Calculated properties

crystal	symmetry	system	experiment	method	remark	result
CoNi2Cu	P4mm	-	-	LDA	-	near-Fermi-level density of states (DOS, window half-width ≈ 0.2 eV) 1.131 states/eV per atom; mean Fermi velocity ⟨vF⟩ 2.515 10⁵ m/s; spin polarization around the Fermi energy -64.90 %; largest on-site spin moment 1.607 μ_B
InGa₂N₃	Imm2	-	-	MACE-MPA-0 (machine-learned potential)	-	atomic volume 13 Å³/atom
CaMgHfGe2	Cmmm	-	-	PET-OMat-S (machine-learned potential)	-	ΔEf -0.5 eV atom⁻¹
TiSiO₄	Cmmm	-	-	rigid-ion Morse (force field)	-	atomic volume 9 Å³/atom
ordered ScIn₀.₅Al₀.₅O₃	Cm	-	-	PBE	-	atomic volume 13 Å³/atom
MgBe₃O₄(112̄0) slab	P3m1	7.2 Å thick	-	LDA	-	EA 2.4 eV
ordered Zr₀.₈Ti₀.₂N	R3̄m	-	-	MACE-MPA-0 (machine-learned potential)	-	bulk modulus B0 254 GPa
In2GaAl3N6	P3m1	Se substituting for N (site 6 of 6), 1 in 18	-	PBE	-	substitutional energy 1.8 eV
GeC	-	neutral C vacancy in a sheet, 32-atom cell	-	GFN1-xTB (tight binding)	-	computed E_LUMO − E_HOMO 0.815 eV
SnGeS2	Pmc21	-	-	LDA	-	computed bandgap energy 0.7 eV
Ni₆SiSe₂(100) slab	I4mm	3.5 Å thick	-	PBE	doubtful: it includes the strain energy of another functional's geometry	specific surface energy 1.4 J/m²
bcc Fe	Im-3m	(001) surface, 8.5 Å film	Fe (Im-3m): mean surface energy = 1.95 J/m²	EAM (force field)	-	specific surface energy 2.5 J/m²
NbWGe₂Si₂(100) slab	C2/m	16.3 Å thick	-	r2SCAN+rVV10	-	E_vac − EF 4.4 eV
TaAs(112̄0) slab	P6̄m2	8.4 Å thick	-	PBEsol	doubtful	near-Fermi-level density of states (DOS, window half-width ≈ 0.2 eV) 0.352 states/eV per atom
RbAlHf₂S₅O	Cm	-	-	PBE	-	cell parameter a 10.24 angstrom; b-axis length 9.159 angstrom; unit-cell parameter c 4.952 angstrom
Hf2TiNbO8	I-4m2	-	-	PBEsol	-	magnetic moment 0.0 μ_B/atom
Au₂AgPd	P6̄m2	-	-	PBE	-	cell parameter a 2.887 angstrom; unit-cell parameter c 9.521 angstrom; mass per unit volume 14.70 g cm⁻³; mean nearest-neighbour distance 2.873 angstrom; minimum nearest-neighbour distance 2.868 angstrom
CrCo2Al	Fm-3m	-	saturation moment per atom = 0.325 μB (low temperature compared to Tc, SQUID magnetometry)	optB86b-vdW	-	magnetic moment 0.7 μ_B/atom
wurtzite HgS	P63mc	(10-10) surface, 14.7 Å film	HgS (phase not stated): ionisation energy = 5.9 eV (photoelectric threshold)	PBE	-	ionization potential 5.6 eV
ordered Hf₀.₅Zr₀.₅H₂	C2/m	neutral nitrogen interstitial (Nᵢ), periodic cell with 24 atoms	-	PBE	-	near-Fermi-level density of states (DOS, window half-width ≈ 0.4 eV) 0.281 states/eV per atom
Hf₂IrPtSi₂	Pmc2₁	neutral silicon self-interstitial (Siᵢ), periodic cell with 24 atoms	-	PBEsol	-	near-Fermi-level density of states (DOS, window half-width ≈ 0.4 eV) 0.332 states/eV per atom
NaAlSTe	Pmm2	arsenic on the tellurium site (As_Te), site fraction 1/8	-	PBEsol	doubtful	substitutional energy 0.5 eV
ordered BaHf₀.₅Zr₀.₅O₃	P4/mmm	-	-	HSE06@PBE	-	computed max. energy gap near EF 5.128 eV; computed E_LUMO − E_HOMO 5.128 eV
MgCd₂Te₃(112̄0) slab	P3m1	9.3 Å thick	-	r2SCAN+D4	-	ionization potential 5.8 eV
ordered Mg₀.₅Cd₀.₅Cl₂	C2/m	-	-	SevenNet-l3i5+D3(BJ) (machine-learned potential)	-	bulk modulus B0 21 GPa
ilmenite-type MnSnO₃	-	neutral tin-on-manganese antisite defect (Sn_Mn), periodic cell with 40 atoms	-	PBE	-	net μ_spin per cell 5 μ_B; largest on-site spin moment 4.052 μ_B
YIrCoSi2	I-4m2	-	-	PET-OMat-S (machine-learned potential)	-	G_VRH 94.95 GPa; aggregate Young's modulus Y (VRH) 237.3 GPa; elastic constant C11 272.6 GPa; elastic constant C12 108.3 GPa; elastic constant C13 99.00 GPa; elastic constant C33 265.8 GPa
ordered Sn₀.₅Si₁.₅GeC	P3m1	-	-	PBE	doubtful	near-Fermi-level density of states (DOS, window half-width ≈ 0.4 eV) 0.111 states/eV per atom
zinc-blende AlAs	F-43m	(110) surface, 8.1 Å film	bulk AlAs (zincblende, F-43m): smallest direct gap = 3.03 eV (300 K, excitonic gap, high impurity content, photoluminescence)	PBE0@PBE	-	computed minimum direct energy gap 2.985 eV
Hf₂InC MAX phase	-	neutral indium monovacancy (V_In), 32-site supercell, all Δμ = 0 relative to the elemental phases	-	LDA	-	energy of formation 3.0 eV
K2TaNbO6	I4mm	-	-	r²SCAN	doubtful: the cell and its end members may not have kept one structure	alloy formation enthalpy from the P4mm parent compounds KNbO₃ and KTaO₃ 2.323 meV/atom
Cd2HgSeTe2	P3m1	-	-	PET-OMAD-S (machine-learned potential)	-	frequency of the lowest Γ-point optical mode (negative values denote imaginary frequencies) 21.57 1/cm